First-principles data

- amorphous InGaZnO4, Zn atom (neighbours O at 1.94, 1.98 and 2.08 Å; nearest metal In at 2.83 Å; 5.28 Å from the defect) with the most spin in its sphere at an O vacancy holding one H (charge 0; as H on metal; the missing O was bonded to 1 In and 3 Zn; nearest metals Zn at 1.7 Å, Zn at 1.9 Å, Zn at 2.6 Å, In at 2.7 Å and Ga at 3.2 Å): r²SCAN (remark: not checked against measurements; a learned potential made the glass; the isotropic part lacks core polarization; this form is never the stable one in HSE06) contact hyperfine coupling to the Zn-67 nucleus 391 MHz, zinc-67 principal hyperfine parameter A of smallest magnitude 379 MHz, ⁶⁷Zn hyperfine tensor eigenvalue of second-largest magnitude 382 MHz, ⁶⁷Zn hyperfine tensor eigenvalue of greatest magnitude 413 MHz
- amorphous Ga-Zn oxide (Ga:Zn = 1:2), Zn atom (neighbours O at 1.91, 1.98 and 2.11 Å; nearest metal Ga at 3.05 Å; 2.01 Å from the defect) at an O vacancy (charge +1; the missing O was bonded to 1 Ga and 2 Zn; nearest metals Ga at 1.7 Å, Zn at 2.0 Å, Zn at 2.3 Å, Ga at 3.2 Å and Ga at 3.5 Å): r²SCAN (remark: not checked against measurements; a learned potential made the glass; the isotropic part lacks core polarization; this form is never the stable one in HSE06) contact hyperfine coupling to the Zn-67 nucleus 124 MHz, zinc-67 principal hyperfine parameter A of smallest magnitude 117 MHz, ⁶⁷Zn hyperfine tensor eigenvalue of second-largest magnitude 119 MHz, ⁶⁷Zn hyperfine tensor eigenvalue of greatest magnitude 135 MHz
- amorphous In-Ga-Zn oxide (In:Ga:Zn = 1:3:6), Zn atom (neighbours O at 1.93, 2.07 and 2.17 Å; H at 1.59 Å; nearest metal Ga at 2.72 Å; 1.59 Å from the defect) at an O vacancy holding one H (charge 0; as H on metal; the missing O was bonded to 1 Ga and 2 Zn; nearest metals Ga at 1.7 Å, Zn at 1.8 Å, Zn at 2.2 Å, Zn at 2.6 Å and Ga at 3.2 Å): LAK on r2SCAN geometries (remark: not checked against measurements; a learned potential made the glass; the isotropic part lacks core polarization; this form is never the stable one in HSE06) contact hyperfine coupling to the Zn-67 nucleus -34.4 MHz, zinc-67 principal hyperfine parameter A of smallest magnitude -23.2 MHz, ⁶⁷Zn hyperfine tensor eigenvalue of second-largest magnitude -36.3 MHz, ⁶⁷Zn hyperfine tensor eigenvalue of greatest magnitude -43.6 MHz
- amorphous Ga-Zn oxide (Ga:Zn = 1:1), Zn atom (neighbours O at 1.92, 1.94, 2.08 and 2.30 Å; nearest metal Ga at 2.79 Å; 5.45 Å from the defect) at an O vacancy holding one H (charge 0; as H on metal; the missing O was bonded to 2 Ga and 1 Zn; nearest metals Zn at 1.8 Å, Ga at 1.9 Å, Zn at 2.5 Å, Ga at 2.8 Å and Ga at 3.3 Å): HSE06 on r2SCAN geometries (remark: not checked against measurements; a learned potential made the glass; the isotropic part lacks core polarization; this form is never the stable one in HSE06) contact hyperfine coupling to the Zn-67 nucleus 18.3 MHz, zinc-67 principal hyperfine parameter A of smallest magnitude 10.1 MHz, ⁶⁷Zn hyperfine tensor eigenvalue of second-largest magnitude 18.9 MHz, ⁶⁷Zn hyperfine tensor eigenvalue of greatest magnitude 26.0 MHz
- a-GaZnO (Ga:Zn = 1:5), Zn atom (neighbours O at 1.95, 2.00, 2.01 and 2.02 Å; nearest metal Ga at 2.84 Å; 4.79 Å from the defect) at an O vacancy (charge +1; the missing O was bonded to 1 Ga and 2 Zn; nearest metals Ga at 1.7 Å, Zn at 1.9 Å, Zn at 2.3 Å, Zn at 3.3 Å and Zn at 3.6 Å): LAK on r2SCAN geometries (remark: not checked against measurements; a learned potential made the glass; the structure isn't a minimum in HSE06; the isotropic part lacks core polarization; this form is never the stable one in HSE06) contact hyperfine coupling to the Zn-67 nucleus 9.2 MHz, zinc-67 principal hyperfine parameter A of smallest magnitude 8.3 MHz, ⁶⁷Zn hyperfine tensor eigenvalue of second-largest magnitude 8.5 MHz, ⁶⁷Zn hyperfine tensor eigenvalue of greatest magnitude 10.7 MHz